Computed values

At the r2SCAN meta-GGA level, Na2MoO4 (Fd-3m) shows a Mo 4d orbital occupancy per atom of 3.4, a normalized first moment of the occupied Mo 4d projected density of states about the VBM of -3.17 eV, an O 2p orbital occupancy per atom of 4.9 and a normalized first moment of the occupied O 2p projected density of states about the VBM of -1.41 eV.

According to r2SCAN+rVV10, C9H15F6N3O3PRe (P2_1) has a C 2p orbital occupancy per atom of 2.6, a normalized first moment of the occupied C 2p projected density of states about the VBM of -5.14 eV, a P 3p orbital occupancy per atom of 0.8, a normalized first moment of the occupied P 3p projected density of states about the VBM of -8.29 eV, an O 2p orbital occupancy per atom of 4.5 and a normalized first moment of the occupied O 2p projected density of states about the VBM of -5.30 eV.

At the r2SCAN meta-GGA level, Al7Ag5Y (Imm2) shows an Y 4d orbital occupancy per atom of 2.4, a centre of gravity of the occupied Y 4d states with respect to the Fermi energy of -2.22 eV, an Ag 4d orbital occupancy per atom of 9.7, a centre of gravity of the occupied Ag 4d states with respect to the Fermi energy of -6.10 eV, an Al 3p orbital occupancy per atom of 2.4 and a centre of gravity of the occupied Al 3p states with respect to the Fermi energy of -3.90 eV.

At the r2SCAN meta-GGA level, Yb5Re2O12 (C2/m) shows an O 2p orbital occupancy per atom of 4.9 and a centre of gravity of the occupied O 2p states with respect to the Fermi energy of -4.30 eV.

At the r2SCAN meta-GGA level, Ga2IrNiLa (I-4m2) shows an Ir 5d orbital occupancy per atom of 8.0, a centre of gravity of the occupied Ir 5d states with respect to the Fermi energy of -2.88 eV, a Ga 4s orbital occupancy per atom of 1.1, a centre of gravity of the occupied Ga 4s states with respect to the Fermi energy of -7.04 eV, a Ga 4p orbital occupancy per atom of 2.3 and a centre of gravity of the occupied Ga 4p states with respect to the Fermi energy of -2.99 eV.

At the r2SCAN meta-GGA level, YPtZn2 (Cmcm) shows an Y 4d orbital occupancy per atom of 2.4, a centre of gravity of the occupied Y 4d states with respect to the Fermi energy of -2.63 eV, a Pt 5d orbital occupancy per atom of 9.2, a centre of gravity of the occupied Pt 5d states with respect to the Fermi energy of -3.50 eV, a Zn 3d orbital occupancy per atom of 10 and a centre of gravity of the occupied Zn 3d states with respect to the Fermi energy of -7.36 eV.

At the r2SCAN meta-GGA level, Ca2Co2Si2C (C2/m) shows a Co 3d orbital occupancy per atom of 7.9, a centre of gravity of the occupied Co 3d states with respect to the Fermi energy of -2.49 eV, a Si 3p orbital occupancy per atom of 3.3, a centre of gravity of the occupied Si 3p states with respect to the Fermi energy of -3.07 eV, a C 2p orbital occupancy per atom of 3.4 and a centre of gravity of the occupied C 2p states with respect to the Fermi energy of -3.92 eV.

At the r2SCAN+U+rVV10 level, Rb3Cr2Br9 (P63/mmc) shows a Rb 4p orbital occupancy per atom of 6.0, a normalized first moment of the occupied Rb 4p projected density of states about the VBM of -9.42 eV, a Cr 3d orbital occupancy per atom of 4.6, a normalized first moment of the occupied Cr 3d projected density of states about the VBM of -2.19 eV, a Br 4p orbital occupancy per atom of 5.5 and a normalized first moment of the occupied Br 4p projected density of states about the VBM of -1.70 eV.

At the r2SCAN meta-GGA level, InPt5Te (P4/mmm) shows a Te 5s orbital occupancy per atom of 1.8, a centre of gravity of the occupied Te 5s states with respect to the Fermi energy of -13.22 eV, a Te 5p orbital occupancy per atom of 3.9 and a centre of gravity of the occupied Te 5p states with respect to the Fermi energy of -5.73 eV.

At the r2SCAN meta-GGA level, La3Zn4Si2 (C2/m) shows a La 5d orbital occupancy per atom of 2.5, a centre of gravity of the occupied La 5d states with respect to the Fermi energy of -1.88 eV, a La 4f orbital occupancy per atom of 0.1, a centre of gravity of the occupied La 4f states with respect to the Fermi energy of -1.51 eV, a Zn 3d orbital occupancy per atom of 9.9 and a centre of gravity of the occupied Zn 3d states with respect to the Fermi energy of -7.31 eV.

According to r2SCAN+U, MnFeO(BO3) (Pnma) has a Mn 3d orbital occupancy per atom of 5.2, a normalized first moment of the occupied Mn 3d projected density of states about the VBM of -2.66 eV, a Fe 3d orbital occupancy per atom of 5.7, a normalized first moment of the occupied Fe 3d projected density of states about the VBM of -7.14 eV, a B 2p orbital occupancy per atom of 1.0 and a normalized first moment of the occupied B 2p projected density of states about the VBM of -6.40 eV.

According to r2SCAN+U, NiEuF5 (C2/c) has a F 2p orbital occupancy per atom of 5.6 and a normalized first moment of the occupied F 2p projected density of states about the VBM of -3.19 eV.

According to r2SCAN meta-GGA, Al4Au3RuLa2 (P-4m2) has an Au 5d orbital occupancy per atom of 9.5, a centre of gravity of the occupied Au 5d states with respect to the Fermi energy of -5.61 eV, an Al 3p orbital occupancy per atom of 2.2 and a centre of gravity of the occupied Al 3p states with respect to the Fermi energy of -2.99 eV.

According to r2SCAN meta-GGA, LaNdCu2O2Te2 (P4mm) has a Te 5p orbital occupancy per atom of 4.8 and a normalized first moment of the occupied Te 5p projected density of states about the VBM of -3.37 eV.

At the r2SCAN+rVV10 level, RuAg2KBr8 (P-1) shows a K 3p orbital occupancy per atom of 6.0, a centre of gravity of the occupied K 3p states with respect to the Fermi energy of -12.55 eV, an Ag 4d orbital occupancy per atom of 9.8, a centre of gravity of the occupied Ag 4d states with respect to the Fermi energy of -2.98 eV, a Ru 4d orbital occupancy per atom of 6.6 and a centre of gravity of the occupied Ru 4d states with respect to the Fermi energy of -2.94 eV.

According to r2SCAN meta-GGA, K5PaO5 (C2/m) has a K 3p orbital occupancy per atom of 6.0, a normalized first moment of the occupied K 3p projected density of states about the VBM of -12.73 eV, a Pa 6d orbital occupancy per atom of 1.7, a normalized first moment of the occupied Pa 6d projected density of states about the VBM of -1.94 eV, a Pa 5f orbital occupancy per atom of 1.5 and a normalized first moment of the occupied Pa 5f projected density of states about the VBM of -0.94 eV.

At the r2SCAN+rVV10 level, C12H12AuClF6N3P (P-1) shows a N 2p orbital occupancy per atom of 3.6, a normalized first moment of the occupied N 2p projected density of states about the VBM of -5.46 eV, a H 1s orbital occupancy per atom of 0.7, a normalized first moment of the occupied H 1s projected density of states about the VBM of -6.00 eV, an Au 5d orbital occupancy per atom of 8.9 and a normalized first moment of the occupied Au 5d projected density of states about the VBM of -4.53 eV.

According to r2SCAN+rVV10, Rb2Au2NpTe4 (C2/m) has a Rb 4p orbital occupancy per atom of 6.0, a centre of gravity of the occupied Rb 4p states with respect to the Fermi energy of -11.37 eV, an Au 5d orbital occupancy per atom of 9.7, a centre of gravity of the occupied Au 5d states with respect to the Fermi energy of -4.14 eV, a Np 6d orbital occupancy per atom of 2.4 and a Np 5f orbital occupancy per atom of 4.1.

At the r2SCAN meta-GGA level, Pt12Fe3Mo (P4/mmm) shows a Mo 4d orbital occupancy per atom of 5.1, a centre of gravity of the occupied Mo 4d states with respect to the Fermi energy of -3.59 eV, a Fe 3d orbital occupancy per atom of 6.3, a centre of gravity of the occupied Fe 3d states with respect to the Fermi energy of -4.21 eV, a Pt 5d orbital occupancy per atom of 9.0 and a centre of gravity of the occupied Pt 5d states with respect to the Fermi energy of -3.80 eV.

At the r2SCAN meta-GGA level, InMg3 (P6_3/mmc) shows an In 5s orbital occupancy per atom of 1.7, a centre of gravity of the occupied In 5s states with respect to the Fermi energy of -5.73 eV, an In 5p orbital occupancy per atom of 3.6 and a centre of gravity of the occupied In 5p states with respect to the Fermi energy of -2.65 eV.

According to r2SCAN+rVV10, CuHoBaTe3 (Cmcm) has a Ba 5p orbital occupancy per atom of 6.0, a normalized first moment of the occupied Ba 5p projected density of states about the VBM of -13.73 eV, a Ho 5d orbital occupancy per atom of 2.0, a Cu 3d orbital occupancy per atom of 9.8, a normalized first moment of the occupied Cu 3d projected density of states about the VBM of -2.22 eV and a Te 5s orbital occupancy per atom of 1.8.

According to r2SCAN meta-GGA, Zn8LaCa3 (R3m) has a La 5d orbital occupancy per atom of 3.4, a centre of gravity of the occupied La 5d states with respect to the Fermi energy of -1.71 eV, a La 4f orbital occupancy per atom of 0.2, a centre of gravity of the occupied La 4f states with respect to the Fermi energy of -0.97 eV, a Zn 3d orbital occupancy per atom of 10 and a centre of gravity of the occupied Zn 3d states with respect to the Fermi energy of -7.26 eV.

At the r2SCAN+rVV10 level, HfGe2F8 (C2/m) shows a F 2p orbital occupancy per atom of 5.6 and a normalized first moment of the occupied F 2p projected density of states about the VBM of -3.83 eV.

At the r2SCAN meta-GGA level, Au2Ag3Mg3 (Pmmm) shows an Ag 4d orbital occupancy per atom of 9.9, a centre of gravity of the occupied Ag 4d states with respect to the Fermi energy of -5.15 eV, an Au 5d orbital occupancy per atom of 9.8 and a centre of gravity of the occupied Au 5d states with respect to the Fermi energy of -4.89 eV.

At the r2SCAN meta-GGA level, Ba2VO2F5 (P-1) shows a F 2p orbital occupancy per atom of 5.7 and a normalized first moment of the occupied F 2p projected density of states about the VBM of -2.06 eV.

At the r2SCAN meta-GGA level, InPt5Sc6 (Cmmm) shows a Sc 3d orbital occupancy per atom of 1.8, a centre of gravity of the occupied Sc 3d states with respect to the Fermi energy of -2.73 eV, a Pt 5d orbital occupancy per atom of 9.0, a centre of gravity of the occupied Pt 5d states with respect to the Fermi energy of -3.71 eV, an In 5s orbital occupancy per atom of 1.2 and a centre of gravity of the occupied In 5s states with respect to the Fermi energy of -6.34 eV.

According to r2SCAN meta-GGA, AgRhY2C (P4/mmm) has an Y 4d orbital occupancy per atom of 2.0, a centre of gravity of the occupied Y 4d states with respect to the Fermi energy of -2.48 eV, a Rh 4d orbital occupancy per atom of 8.0, a centre of gravity of the occupied Rh 4d states with respect to the Fermi energy of -3.15 eV, an Ag 4d orbital occupancy per atom of 9.8 and a centre of gravity of the occupied Ag 4d states with respect to the Fermi energy of -5.15 eV.

At the r2SCAN+rVV10 level, K2RbCsI4 (P2/m) shows a Cs 5p orbital occupancy per atom of 6.0, a normalized first moment of the occupied Cs 5p projected density of states about the VBM of -6.84 eV, a Rb 4p orbital occupancy per atom of 6.0, a normalized first moment of the occupied Rb 4p projected density of states about the VBM of -9.52 eV, a K 3p orbital occupancy per atom of 6.0 and a normalized first moment of the occupied K 3p projected density of states about the VBM of -12.26 eV.

According to r2SCAN meta-GGA, Sn2ScBa3O9 (P-3m1) has a Ba 5p orbital occupancy per atom of 5.9, a centre of gravity of the occupied Ba 5p states with respect to the Fermi energy of -10.24 eV, a Sc 3d orbital occupancy per atom of 1.3, a centre of gravity of the occupied Sc 3d states with respect to the Fermi energy of -2.14 eV, a Sn 5s orbital occupancy per atom of 0.6 and a centre of gravity of the occupied Sn 5s states with respect to the Fermi energy of -6.16 eV.

At the r2SCAN meta-GGA level, TlO(OH) (Pmn21) shows a H 1s orbital occupancy per atom of 0.3 and a normalized first moment of the occupied H 1s projected density of states about the VBM of -5.38 eV.

At the r2SCAN meta-GGA level, Ti8N5 (P-4m2) shows a Ti 3d orbital occupancy per atom of 2.7, a centre of gravity of the occupied Ti 3d states with respect to the Fermi energy of -2.59 eV, a N 2p orbital occupancy per atom of 4.2 and a centre of gravity of the occupied N 2p states with respect to the Fermi energy of -5.46 eV.

According to r2SCAN meta-GGA, Os2Zr4N (Fd-3m) has a Zr 4d orbital occupancy per atom of 2.9, a centre of gravity of the occupied Zr 4d states with respect to the Fermi energy of -2.62 eV, an Os 5d orbital occupancy per atom of 7.0, a centre of gravity of the occupied Os 5d states with respect to the Fermi energy of -2.57 eV, a N 2p orbital occupancy per atom of 4.1 and a centre of gravity of the occupied N 2p states with respect to the Fermi energy of -4.59 eV.